DFT results

Q: What does r2SCAN+rVV10//rev-vdW-DF2 give for C₂H₄_ad → 2 CH₂_ad on Mo(111) (remark: not checked against measurements)?
A: The reaction energy (each species adsorbed separately) is 0.21 eV.